DFT results

compound	space group	functional	bulk modulus [GPa]
TaRhGa	Pnma, orthorhombic	DFT (PBEsol)	183
Tl2PdF3I	Amm2, orthorhombic	SevenNet-l3i5 (machine-learned potential)	16
Zr3Pt4P4	I-42m, tetragonal	r2SCAN meta-GGA	128
MgSc5Ni3Ag3	Imm2, orthorhombic	PET-OMat-S (machine-learned potential)	83